Computed values

Task: estimate the GGA-PBE result for a (010)-oriented CdPdCa2 surface (Amm2, #38) (6.2 Å thick layer).
Answer: γ_surf 0.6 J/m2

Q: What does PBE+D3 give for the (001) surface of CuAl4 (C2/m) (17.8 Å film) (remark: doubtful: it includes the strain energy of another functional's geometry)?
A: The γ_surf is 1.3 J/m2.

Q: What does PET-MAD-S 1.6 (machine-learned potential) give for a (010)-oriented SnSiO4 surface (Cmmm, #65) (6.5 Å thick layer)?
A: The γ_surf is 1.2 J/m2.

Q: What does r²SCAN give for a (10-10)-oriented Al5W surface (P6322, #182) (12.6 Å thick layer) (remark: doubtful: it includes the strain energy of another functional's geometry)?
A: The γ_surf is 2.2 J/m2.